We ran LDA on Au4In2Sb(10-11) surface (R-3m, #166) (film 9.3 angstroms in thickness) (remark: doubtful: the cells may differ in a second way, such as a distortion that only some of them made, so their differences needn't come from the stated change) and found that its density of electronic states g(E) within roughly 0.2 eV on either side of the Fermi level is 0.392 states/eV per atom.
When Ir3InAl2(110) surface (P4/mmm, #123) (film 10.5 angstroms in thickness) is calculated with PBEsol, the density of electronic states g(E) within roughly 0.2 eV on either side of the Fermi level is 0.453 states/eV per atom.
When the (110) surface of MnRh2Ga (Fm-3m) (6.3 Å film) is calculated with HISS, the density of electronic states g(E) within roughly 0.2 eV on either side of the Fermi level is 0.264 states/eV per atom and the max. atomic spin moment ms is 4.465 μB.
When ZrCr2Al4 (I4/mmm) is calculated with r2SCAN, the density of electronic states g(E) within roughly 0.2 eV on either side of the Fermi level is 0.674 states/eV per atom.